First-principles data

compound, case, functional, remark, "decadic logarithm of the forward rate constant in 1/s, corrected for zero-point energy, at 125 °C", "decadic logarithm of the forward rate constant in 1/s, corrected for zero-point energy, at 400 °C", log10(k_rev/s⁻¹) with zero-point energy correction at 125 °C, log10(k_rev/s⁻¹) with zero-point energy correction at 400 °C
model 3 of the SiO2/Si(001) interface, "Si dangling bond (backed by three Si, a model of the Pb1 centre) near the interface, 1.0 Å into the Si from interface 1, total charge 0, reaction: Si• + H2 → Si-H + H", HISS + transition-state theory with a kT/h prefactor, one path at one site in one model; the same calculation in HSE06 missed its lab check, -0.7, 5.1, 10.8, 11.9